- NiSi in #62, MnP structure with b < a < c, under (100) biaxial tension, equal in-plane strains, zero out-of-plane normal stress: r2SCAN meta-GGA d(Ni–Ni) of the most stretched bond at a biaxial strain of 6.7% 3.032 Å, d(Ni–Ni) of the most stretched bond at a biaxial strain of 7% 3.061 Å, d(Ni–Ni) of the most stretched bond at a biaxial strain of 7.2% 3.087 Å, d(Ni–Ni) of the most stretched bond at a biaxial strain of 7.5% 3.144 Å, d(Ni–Ni) of the most stretched bond at a biaxial strain of 8% 3.206 Å